First-principles data

Formula & Symmetry & System & Theory & Electron conductivity effective mass (HSE06) [m_e] \\
\hline
2H-LiNbS2 & P63/mmc & carriers: electrons & a thermal average over PBEsol's bands (fitted to HSE06's) & 0.569 \\
BaZnO$_2$ (barium zincate) & P3$_1$21, trigonal & carriers: electrons & a thermal average over PBEsol's bands (fitted to HSE06's) & 0.399 \\